Calculated properties

BiPd2O4 in No. 2, substitutional Sn impurity at the Bi site, 1 in every 4 substituted
functional: HSE06 hybrid DFT
remark: doubtful: a missing or small moment may come from starting with too little spin, or none
D(E) averaged from about 0.4 eV below to about 0.4 eV above EF: 0.157 states/eV per atom

(100) CuNb2 surface in No. 129, 8.1 Å thick film
functional: N12
vacuum work function: 3.35 eV

strontium arsenide in No. 164, substitutional C impurity at the As site, 1 in every 12 substituted
functional: HSE06 hybrid DFT
calculated electronic gap between occupied and empty levels: 1.265 eV
cell spin magnetic moment: 1 Bohr magnetons
highest spin moment of any atom: 0.363 Bohr magnetons

Co12MoTaTi2 in No. 42
functional: EAM (force field)
B0: 170 GPa

(11-20) NbHfCN surface in No. 156, 4.7 Å thick film
functional: DFT-LDA
vacuum work function: 3.60 eV

Al7Zn2 in No. 162, substitutional Ni impurity at the Zn site, 1 in every 6 substituted
functional: MACE-MPA-0 (machine-learned potential)
energy of substitution: -0.71 eV

In2Pt in No. 225
functional: optB88-vdW
D(E) averaged from about 0.4 eV below to about 0.4 eV above EF: 0.427 states/eV per atom

NiRb2Br4Cl2 in No. 139, substitutional Co impurity at the Ni site, 1 in every 4 substituted
functional: DFT (PBEsol)
energy of substitution: -0.02 eV

TaPt2SSe5 in Cm, neutral Se vacancy (site 1 of 5), 36-atom cell
functional: DFT-LDA
remark: doubtful: the average over energy may be far from the value at the Fermi level itself, and can even change the other way
D(E) averaged from about 0.4 eV below to about 0.4 eV above EF: 0.306 states/eV per atom

In2Mg6N in No. 123, neutral interstitial Ne atom, 36 atoms per supercell
functional: SCAN+rVV10
D(E) averaged from about 0.4 eV below to about 0.4 eV above EF: 0.313 states/eV per atom

monoclinic gallium(III) sulfide, substitutional Rh impurity at the Ga site (site 2 of 2), 1 in every 12 substituted
functional: r2SCAN meta-GGA
calculated largest energy gap near the Fermi level: 0.959 eV
calculated electronic gap between occupied and empty levels: 0.300 eV
experiment: undoped Ga2S3 (Cc): band gap 3.2 eV

La2Pd2Ge, (100) film, about 11 Å thick (on the ordered crystal's own axes), with Y for the outermost La
functional: DFT (PBEsol)
D(E) averaged from about 0.2 eV below to about 0.2 eV above EF: 0.600 states/eV per atom

NiPt4Sr2Ge3 in No. 115
functional: DFT (PBEsol)
ΔHf: -0.70 eV atom⁻¹

ZnPd3Ca2 in No. 166
functional: r2SCAN meta-GGA
D(E) averaged from about 0.4 eV below to about 0.4 eV above EF: 0.327 states/eV per atom

PdIn2, (111) film, about 7 Å thick
functional: r2SCAN meta-GGA
vacuum work function: 4.20 eV

SrSi2-type barium disilicide, substitutional Sr impurity at the Ba site, 1 in every 8 substituted
functional: r2SCAN meta-GGA
energy of substitution: 0.06 eV